When PbCO3 (cerussite, Pnma) is measured, the density is 6.58 g/cm³. At the r²SCAN+rVV10 level, PbCO₃ (space group Pmmn, orthorhombic) shows a lattice constant a of 5.074 Å, a unit-cell parameter b of 5.236 Å, a unit cell dimension c of 4.533 Å, a density of 7.368 g/cc, an average distance from each atom to its closest neighbor of 1.560 Å and a shortest center-to-vertex distance in the C coordination polyhedron of 1.289 Å.
At the DFT-r2SCAN level, CoPd₂IrGe₈ (space group C2, monoclinic) (at 9 gigapascals) shows a lattice constant a of 5.776 Å, a unit-cell parameter b of 11.15 Å, a unit cell dimension c of 5.713 Å, a density of 9.435 g/cc, an average distance from each atom to its closest neighbor of 2.463 Å and a shortest center-to-vertex distance in the Ir coordination polyhedron of 2.529 Å.
According to DFT-PBEsol, Pd₃NiAu₂ (space group P4/mmm, tetragonal) (AFM, alternating (001) planes) has a lattice constant a of 2.790 Å, a unit cell dimension c of 11.31 Å, a density of 14.56 g/cc and an average distance from each atom to its closest neighbor of 2.670 Å.
According to DFT-r2SCAN, Mg₅NiIn (space group P4/mmm, tetragonal) has a lattice constant a of 4.473 Å, a unit cell dimension c of 7.091 Å, a density of 3.454 g/cc, an average distance from each atom to its closest neighbor of 2.774 Å, a shortest center-to-vertex distance in the In coordination polyhedron of 3.085 Å and a distance from indium to the furthest atom in its first coordination sphere of 3.163 Å.
At the DFT-r2SCAN level, AlB₂N₂As (space group P3m1, trigonal) shows a lattice constant a of 3.057 Å, a unit cell dimension c of 7.461 Å, a density of 4.168 g/cc and an average distance from each atom to its closest neighbor of 1.773 Å.
Experiment gives SnBr2I2 (phase not stated) at ambient pressure a density of 3.631 g/cm³ (288 K). According to r²SCAN+D3(BJ), SnBr₂I₂ (space group C2/c, monoclinic) (at 2 gigapascals) has a lattice constant a of 12.81 Å, a unit-cell parameter b of 5.634 Å, a unit cell dimension c of 10.89 Å, a density of 5.018 g/cc, an average distance from each atom to its closest neighbor of 2.544 Å and a shortest center-to-vertex distance in the Sn coordination polyhedron of 2.470 Å.
According to DFT-r2SCAN, Co₃Ge (space group Fm-3m, cubic) has a lattice constant a of 5.650 Å, a density of 9.184 g/cc and an average distance from each atom to its closest neighbor of 2.447 Å.
According to DFT-r2SCAN, ScTaAu₈ (space group P4/m, tetragonal) has a lattice constant a of 6.550 Å, a unit cell dimension c of 4.070 Å, a density of 17.13 g/cc and an average distance from each atom to its closest neighbor of 2.850 Å.